| compound | space group | case | theory | remark | oxygen-17 hyperfine interaction tensor eigenvalue closest to zero [MHz] | principal component of A(¹⁷O) with the second-largest magnitude [MHz] | ¹⁷O principal hyperfine coupling constant (largest in magnitude) [MHz] | core-polarisation term of the isotropic ¹⁷O HFCC [MHz] |
|---|---|---|---|---|---|---|---|---|
| alpha-Al2O3 | R-3c | Si on Al's site next to Si on Al's site, charge -1, spin 1/2, about C3 symmetry, nucleus: O with 1 Si at 1.79 Å and 3 Al at 1.85 to 2.03 Å, 1.79 Å from the atom with the most spin, mean of 3 alike | HSE06 | this charge is never the stable one | -57.3 | -58.0 | -91.5 | 7.96 |
| monoclinic hafnia | - | pair made of a substitutional W impurity at the Hf site and a substitutional Mg impurity at the Hf site, charge +1, spin 1/2, about C1 symmetry, nucleus: O with 1 Mg at 2.16 Å and 2 Hf at 2.17 to 2.24 Å, with the most spin | HSE06 | this charge is never the stable one | 83.0 | 83.8 | -302 | 109 |